Computed values

low-density amorphous structure of InGaZnO$_4$ at 5.24 grams per cubic centimetre, Ga atom (bonded to 5 O; 3.65 Å from the defect) at an O vacancy holding one H (charge -1; as H on metal; the missing O was bonded to 2 In and 2 Zn; nearest metals In at 1.7 Å, Zn at 1.8 Å, In at 2.1 Å, Zn at 2.3 Å and Ga at 3.4 Å) | DFT (r2SCAN) (remark: such values missed their lab check; a learned potential made the glass; it may ionize in a larger cell; metals trap two of the electrons, and in HSE06 such forms are almost never as stable as charge +1) | quadrupole coupling C_Q of ⁷¹Ga 20.3 MHz | field-gradient asymmetry η 0.40
tetragonal TiPbO$_3$, In substitutional on Ti, in the growth that favours it most, with chemical potentials relative to the elements of -2.98 eV for In and -8.05 eV for Ti | r2SCAN with HSE06 band edges (remark: not checked against measurements) | formation energy with Fermi level at valence band top (charge -1) 1.58 eV | formation energy with Fermi level in mid gap 0.05 eV
amorphous SiO$_2$ with 4.1 Si-CH$_3$ groups/nm², O atom (in O2; bonded to O, and to Si of the surface) of reacted O3 (split into CH3O (with CH3 from the slab, with no bond to the surface) and O2 (on C and Si)), coverage 0.69 per nm² | HSE06 ΔSCF on r2SCAN+rVV10 geometries (remark: its lab check passed, but had no case like this; one small patch, and a learned potential made the glass; other products may be lower) | core-level O 1s binding energy (from the vacuum level of the adsorbate-free surface, calibrated to one measured line) 538.18 eV | core-level O 1s binding-energy shift (relative to the substrate's own line) 0.90 eV
an interstitial O2 molecule in amorphous In-Ga-Zn oxide (In:Ga:Zn = 5:1:6), at a site beside a void where it rests at charge 0 as a triplet O2 molecule, with O bonded to Zn at 2.27 Å, and O bonded to no metal | hybrid DFT (HSE06) (remark: a learned potential made the glass; not checked against measurements, and a related check on crystals missed; one site in one model) | effective correlation energy U 0.30 eV
sinoite (Si$_2$N$_2$O), O vacancy, net spin 0 μB at charge +2 and 1 μB at charge +1 | DD-r2SCAN + one-dimensional multiphonon theory with HSE06 coupling (remark: one charge is never the lowest (negative U); the repulsion is overstated; such values missed their lab check badly, and real capture can be far faster) | direct multiphonon capture cross-section at 300 K (hole capture at charge +1) 8.2e-22 cm²
bcc Mo(110) with an ordered adlayer of one H atom per primitive surface cell, primitive surface cell | r2SCAN + Boltzmann transport (remark: this method missed its lab check; the layer's order was imposed; the layer has no moiré or disorder to scatter from) | diffuseness 1 - p of electron scattering (share of drift momentum lost, 0 if specular) 0.102 | added resistivity times thickness per surface of a thick film (averaged over current directions) 1.07 μΩ cm nm | added resistivity times thickness per surface of a thick film (current along [001]) 1.07 μΩ cm nm | added resistivity times thickness per surface of a thick film (current along [1-10]) 1.07 μΩ cm nm
polar orthorhombic (Pca21) ZrO2 with Y on 9.38% of the cation sites and V on 9.38% of the cation sites, stress-free, one quasi-random Zr26Y3V3O64 cell, single domain, axis 1 the long one and 3 along the polarization as counted from fluorite | DFT (r2SCAN) (remark: not checked against measurements; the polar phase is strongly distorted; functionals disagree widely) | piezoelectric constant d33,f of a clamped film (along c) -14.53 pm/V
the transition state of the gas-phase ligand exchange Ru(C2H5)Cp(CO)2 + SiH2Cl2 → RuHCp(CO)2 + SiHCl2CH2CH3, singlet path | ωB97X-D3(BJ) | Ru-C distance (breaking bond) 2.35 Å | Ru-C Mayer bond order (breaking bond) 0.41 | Si-H distance (breaking bond) 1.89 Å | Si-H Mayer bond order (breaking bond) 0.26 | Ru-H distance (forming bond) 1.61 Å | Ru-H Mayer bond order (forming bond) 0.63
centrosymmetric orthorhombic Hf$_{0.75}$Zr$_{0.25}$O$_2$ (Pbcn), stress-free, one quasi-random Hf24Zr8O64 cell | r2SCAN+rVV10 (remark: not checked against measurements) | energy relative to the polar Pca21 phase 77.3 meV per formula unit
amorphous carbon-doped silicon oxide (SiCOH) with a methyl/Si molar ratio of unity (represented by Si$_{22}$C$_{22}$O$_{33}$H$_{66}$), reaction Si-CH3 + H2 → Si-H + CH4 of one molecule with one Si-CH3 bond, mean over 3 typical bonds | r2SCAN+rVV10 (remark: this method missed its lab check on reaction energies; the glass is a bond-switching model) | reaction energy (from the free gas and the empty glass, with the by-product removed to the gas, negative if favourable) -0.03 eV
hafnium zirconium oxide HfZrO$_4$ (space group #7), Fe substitutional on Hf, polar orthorhombic phase, Hf and Zr in alternate (001) planes, charge -1, spin 5/2, about C1 symmetry, nucleus: O with 1 Fe at 2.01 Å and 2 Zr at 2.02 to 2.15 Å, 2.01 Å from the atom with the most spin | hybrid DFT (HSE06) | isotropic ¹⁷O hyperfine coupling a -12.2 MHz | axial ¹⁷O hyperfine coupling b (A∥ = a + 2b) -3.21 MHz | quadrupole coupling eQVzz/h of ¹⁷O -2.15 MHz | field-gradient asymmetry η 0.79 | net spin on the atom (in its Voronoi cell) 0.126 electrons | net s spin on the atom (in its PAW sphere) 0.008 electrons
layered hexagonal GaN doped with 16.7 cat% Y, held flat, clamped to the wurtzite phase's (0001) plane at 0% biaxial strain, one quasi-random Ga40Y8N48 cell | DFT (LDA) (remark: not checked against measurements) | energy relative to the wurtzite film 442.2 meV per formula unit